Within PBEsol ΔSCF on r2SCAN+rVV10 geometries, a Cl atom (bonded to Si; one of 3 alike) of intact adsorbed SiCl4 on bare (10-10)-oriented β-Si3N4 surface (coverage 0.76 per nm²) (remark: its lab check passed, but had no case like this; at best metastable, as a reacted form is lower) is found to have a core-level Cl 2p3/2 binding energy (from the vacuum level of the adsorbate-free surface, calibrated to one measured line) of 206.68 eV. A Cl atom (bonded to Si, and to Hf of the surface) of intact adsorbed SiCl4 on F-terminated amorphous HfO2 (6.7 F nm⁻²) (coverage 0.84 per nm²) was studied in r2SCAN ΔSCF on r2SCAN+rVV10 geometries (remark: its lab check passed, but had no case like this; one small patch, and a learned potential made the glass; the surface is metastable, as it has a lower form; at best metastable, as a reacted form is lower), where its core-level Cl 2p3/2 binding energy (from the vacuum level of the adsorbate-free surface, calibrated to one measured line) equals 206.67 eV. Within HSE06 ΔSCF on r2SCAN+rVV10 geometries, a Cl atom (in Cl5Si2; bonded to Si; Cl-Si 2.07 Å; one of 4 alike) of reacted Si2Cl6 (split into Cl5Si2 (on Ge) and Cl (on Si)) on bare Si0.5Ge0.5(100) slab with surface dimers buckled in a p(2 × 2) pattern (coverage 0.82 per nm²) (remark: its lab check passed, but had no case like this; one random arrangement of the alloy; other products may be lower) is found to have a core-level Cl 2p3/2 binding energy (from the vacuum level of the adsorbate-free surface, calibrated to one measured line) of 204.70 eV. A Cl atom (bonded to Mo; one of 2 alike) of intact adsorbed MoOCl4 on p(2×2)-O/Ir(111) (0.25 ML, fcc hollow) (coverage 0.98 per nm²) was studied in r2SCAN ΔSCF on r2SCAN+rVV10 geometries (remark: its lab check passed, but had no case like this; at best metastable, as a reacted form is lower), where its core-level Cl 2p3/2 binding energy (from the Fermi level, calibrated to one measured line) equals 197.31 eV.